crystal & functional & Stark shift of the gap [meV] \\
\hline
H|Ge1Si1|Br at +2% strain with 12.5×10¹² electrons per cm² & VASP (PBE, rigid bands) & 1 \\